Simulation summary

1. homogeneous gas-phase protolytic reaction between SiH2ClN(CH3)2 and HCl producing SiHCl2N(CH3)2 and H2: PW6B95-D3(BJ)//ωB97X-D3(BJ) enthalpy of reaction at 298 K -89.3 kJ mol⁻¹
2. 4H-SiC(0001), with one OH on each top Si atom, ordered monolayer of the silanetriol C12H25F3O3Si (O-H* + R-Si(OH)3 → O-Si(OH)2R* + H2O, R = 12,12,12-trifluorododecyl): optB88-vdW on rev-vdW-DF2 geometries (remark: this kind of calculation missed its lab check; on the hexagonally stacked one of this polytype's two terraces; the silanes aren't cross-linked) most favourable monolayer density in terms of energy per molecule (of 3.49, 4.07 and 4.88) 3.49 molecules/nm²
3. nitrided SiO2 on Si(001), added S atom (bonded to 2 Si at 2.12 to 2.16 Å with an angle of 110°; 0.4 Å into the Si from the interface) at a regular Si-Si bond with added S (charge 0; 0.9 Å into the Si from the interface) in a stack: r²SCAN ΔSCF on HSE06 geometries (remark: atoms' shifts narrowly missed their lab check; one small model of the interface) S 2p3/2 BE (vs. Si VBM, calibrated to one measured peak) 161.36 eV
4. water-solvated [Cd(H3SiO4)2(H2O)4] complex, octahedral, singlet, ligand bound by 2 O, protonated at O ×6; ligand, in any protonation state: silicate: B3LYP-D4/C-PCM with no outer waters distance from the cadmium center to the ligand's closest coordinating oxygen 2.210 angstrom, longest Cd–O(ligand) bond length 2.273 angstrom, minimum Cd–O(H2O) bond distance 2.371 angstrom, longest Cd–OH2 bond length 2.525 angstrom
5. isolated Ni adatom on Pt(111) under 1.5% biaxial compressive strain: RPBE (remark: not checked against measurements) Ed (hopping, easiest direction) 0.216 eV
6. amorphous InGaZnO_x (In/Ga/Zn molar ratio 4/2/3), Zn atom (neighbours O at 1.96, 1.97, 1.97 and 1.98 Å; nearest metal Ga at 3.04 Å; 4.7 Å from the defect) at an O vacancy holding one H (charge 0; as H on metal; the missing O was bonded to 2 In and 2 Zn; nearest metals In at 1.9 Å, Zn at 2.2 Å, In at 2.3 Å, Zn at 2.3 Å and In at 3.3 Å): LAK on r²SCAN geometries (remark: a learned potential made the glass; this form is never the stable one in HSE06) integrated s spin density within the atom's PAW sphere 0.002 electrons, p-electron spin moment of the atom within its PAW sphere 0.002 electrons, d spin density integrated over the atom's PAW sphere 0.002 electrons
7. hydroxylated monoclinic HfO2(-111) surface (2.3 terminal OH/nm², 2.3 bridging OH/nm²), V atom (in Cl2OV; bonded to O and 2 Cl, and to 2 O of the surface) of the adsorbed product of the step O-H* + VOCl3 → O-VOCl2* + HCl, coverage 0.76 per nm²: r²SCAN ΔSCF on r²SCAN+rVV10 geometries (remark: not checked against measurements; the product may have lower forms; less sure for a transition metal in a compound) ΔBE_i(V 2p3/2) vs. gas-phase VOCl3, V bonded to O and 3 Cl -0.37 eV
8. monoclinic HfO2(001)/amorphous SiO2 stack, Hf atom (bonded to 6 O at 2.00 to 2.25 Å; 2.3 Å from the defect's centre; 4.0 Å into the monoclinic HfO2 from the interface) at an O vacancy (charge +2; 5.9 Å into the monoclinic HfO2 from the interface) in a stack: HSE06 ΔSCF (remark: atoms' shifts narrowly missed their lab check; one small model of the interface; the frozen core made Hf's shifts 21% too large in test molecules) ΔBE of Hf 4f (reference: mean line inside monoclinic HfO2, defect absent) 0.60 eV
9. the reaction Hf(NH)Br3* → HfNBr3* + H* on Hf/N-terminated HfN(100): rev-vdW-DF2 nitrogen-hydrogen distance in the activated complex (bond being broken) 1.55 angstrom, ν_imag of the transition state (magnitude, slab frozen) 1374 cm⁻¹, net charge on the adsorbate at the saddle point (Bader partitioning) -1.48 e, zero-point energy contribution to the forward activation barrier -0.14 eV
10. a-In-Zn-O (cation ratio In:Zn = 5:1), O atom (bonded to 3 In and 1 Zn at 1.93 to 2.30 Å), defect-free, quenched sample 4: HSE06 on r²SCAN geometries (remark: such values missed their lab check; a learned potential made the glass) ¹⁷O quadrupole coupling constant (C_Q) 4.05 MHz
11. a-In-Ga-O (cation ratio In:Ga = 2:1), O atom (neighbours Ga at 1.79 Å (which has 4 O), In at 2.04 Å (5 O), In at 2.27 Å (4 O); 3.27 Å from the defect) at an O vacancy (charge 0; the missing O was bonded to 2 In and 1 Ga; nearest metals In at 1.7 Å, In at 1.9 Å, Ga at 2.0 Å, In at 3.6 Å and In at 3.8 Å), 1 eV broadening, energy scale calibrated to ZnO's measured peak: r²SCAN with a full core hole (remark: not checked against measurements; a learned potential made the glass) peak absorption cross section at the oxygen K edge (1st peak out of 4) 0.84 Mb, O K-edge XAS peak cross-section (peak 2 of 4) 0.88 Mb, σ_peak (O K-edge XAS, peak 3 of 4) 0.73 Mb, O K-edge XAS intensity at the top of peak 4 of 4 (as a cross section) 0.39 Mb
12. Ti at the Σ5 (310)[001] symmetric tilt grain boundary in bcc W, substituting for W, 3.15 solute atoms per nm²: PBEsol + spin-orbit coupling + Landauer transport (remark: the same calculation in r2SCAN missed its lab check on pure metals' clean boundaries; the solute hardly binds there; the solute's site lies off the boundary plane; may not be converged) change in specific resistance relative to the clean grain boundary 0.21 fΩ m², resistance-area product 1.45 fΩ m², mean probability of electron backscattering at the interface 53.9 %, ballistic Landauer conductance per unit area 0.3723 ×10¹⁵ S/m²